Simulation summary

Compound	Symmetry	System	Method	Remark	Result	experimental value
InGaAl2P4	P-4m2, #115	point defect Vac_Al^{0} (site 1 of 3), 32-atom supercell, referenced to the pure elements	DFT (PBEsol)	-	E_form 4.89 eV	-
Pb2O3(001) surface	P21/c, #14	d_slab = 3.6 Å	HISS	-	calculated E_gap 2.43 eV	-
michenerite (PdBiTe)	-	(001) surface, d_slab = 6.6 Å	r2SCAN+SOC	-	E_vac − E_VBM 4.69 eV	-
Ir6Zn5Ge(010) surface	Cmmm, #65	d_slab = 19.1 Å	HSE06 hybrid DFT	doubtful: it includes the strain energy of another functional's geometry	surface energy per unit area 1.99 J/m²	-
MnCo4(110) surface	I4/m, #87	d_slab = 3.9 Å	r2SCAN meta-GGA	-	magnetization M 2.30 μB per atom	-
Ni2PbPtO6	R3, #146	point defect Nb_Pb, substitution level 1/4	DFT (PBEsol)	-	a-axis length 5.197 Å; c-axis lattice parameter 13.94 Å; average bond length at the dopant site (6 nearest neighbors) 2.048 Å; per-atom volume change ΔV/V0 -1.159 %	-
KIrS2(11-20) surface	P-3m1, #164	d_slab = 7.3 Å	HSE06 hybrid DFT	-	calculated direct band gap 1.504 eV	-
NiS2	-	point defect Pt_Ni in a sheet, substitution level 1/8	PBEsol+DMFT	-	largest screened d-shell local moment in the paramagnetic phase 0.027 μB; instantaneous d-shell moment (maximum over sites) 0.954 μB	-
BaCu2GaS4	I-42m, #121	point defect C_i^{0}, 32 atoms per supercell	HSE06 hybrid DFT	-	DOS near EF (about ±0.4 eV) 0.243 states/eV per atom	-
AgTe3I	Pmna, #53	point defect S_Te (3-fold site), substitution level 1/24	rVV10	doubtful: it includes the strain energy of another functional's geometry	substitutional energy -0.09 eV	-
Pd2Te3	R-3	-	DFT-LDA	-	calculated E_gap 0.00 eV	-
TiAl2	I41/amd	-	r2SCAN meta-GGA	-	DOS near EF (about ±0.4 eV) 0.422 states/eV per atom	-
ordered PtSe1.6Te0.4	P3m1, #156	point defect P_Se (site 2 of 8), substitution level 1/32	r2SCAN+D3(BJ)	-	a-axis length 3.799 Å; c-axis lattice parameter 25.61 Å; average bond length at the dopant site (3 nearest neighbors) 2.420 Å; per-atom volume change ΔV/V0 -0.243 %	-
BaSrTaNbO6	F-43m, #216	-	HSE06 hybrid DFT	doubtful: it includes the strain energy of another functional's geometry	mixing enthalpy with respect to Fm-3m Ba2TaNbO6 and Fm-3m Sr2TaNbO6 3.524 meV per atom	-
GeBi2Te4	R-3m	Pt substituting for Ge, 1 in 4	r2SCAN+rVV10	-	total magnetization of the cell 2 μB; largest local magnetic moment (spin contribution) 0.592 μB	-
Y2Sc4InGaC2	I4/mmm, #139	-	DFT (PBEsol)	-	formation energy from the elements -0.64 eV per atom	-
Sr4HfO6	R-3c	neutral H interstitial, 44-atom cell	r2SCAN+D3(BJ)	-	largest local magnetic moment (spin contribution) 0.041 μB	-
MgYPd4Sn2	R-3m	(10-10) surface, 6.7 Å film	HSE06 hybrid DFT	-	work function Φ 3.82 eV	-
Cs2PdSb2	C2/c, #15	point defect Pt_Pd, substitution level 1/6	HSE06 hybrid DFT	-	calculated largest gap near EF 1.270 eV; calculated E_LUMO − E_HOMO 1.270 eV	-
ordered PdIn0.5Ga0.5	P63/mmc, #194	point defect Sn_In, substitution level 1/8	r2SCAN+D3(BJ)-ATM	-	substitutional energy -0.02 eV	-
InAl4As3Sb2(010) surface	Cm, #8	d_slab = 4.2 Å	MS-B86bl	-	calculated E_gap 1.85 eV	-
Y3NiAl3	P-1, #2	point defect Vac_Al^{0} (next to 2 Al and 3 Ni), 28-atom supercell, referenced to the pure elements	vdW-DF-C09	doubtful: it includes the strain energy of another functional's geometry	E_form 2.34 eV	-
wurtzite-stannite Cu2ZnGeS4	Pmn21	-	HSE06 hybrid DFT	-	calculated largest gap near EF 1.845 eV; calculated E_LUMO − E_HOMO 1.845 eV	band gap 2.2 eV (orthorhombic)
HfGeN2O	Cc, #9	-	MACE-MPA-0 (machine-learned potential)	without LO-TO splitting	highest-frequency Γ mode without LO–TO splitting 685 1/cm	-
Ge2Si3C3	Pm, #6	-	DFT (PBEsol)	-	DOS near EF (about ±0.4 eV) 0.166 states/eV per atom	-
In5AlAs6	Pm, #6	point defect Si_In (site 5 of 5), substitution level 1/10	r2SCAN meta-GGA	-	a-axis length 7.368 Å; lattice constant b 4.254 Å; c-axis lattice parameter 10.37 Å; average bond length at the dopant site (4 nearest neighbors) 2.429 Å; per-atom volume change ΔV/V0 -1.328 %	-
LaPt3Al2	Cmcm	-	HSE06 hybrid DFT	-	calculated E_gap 0.00 eV	-
Mg2CdZnO4	I-42m	-	MACE-MPA-0 (machine-learned potential)	-	minimum optical phonon frequency ω_min at the Γ point (imaginary modes negative) 119.0 1/cm	-
fcc RuH(110) surface	-	d_slab = 7.0 Å	HSE06 hybrid DFT	-	DOS near EF (about ±0.2 eV) 0.633 states/eV per atom	-
CrAs2(100) surface	C2/m, #12	d_slab = 15.3 Å	DFT-LDA	-	DOS near EF (about ±0.2 eV) 0.591 states/eV per atom; DOS spin polarization near EF -4.95 %; largest local magnetic moment (spin contribution) 1.496 μB	-
BaAuO2(110) surface	C2/m, #12	d_slab = 8.8 Å	DFT (PBEsol)	-	surface energy per unit area 1.10 J/m²	-
ScHfIr2	P4/mmm, #123	point defect Ti_Sc, substitution level 1/8	r2SCAN meta-GGA	-	substitutional energy 0.80 eV	-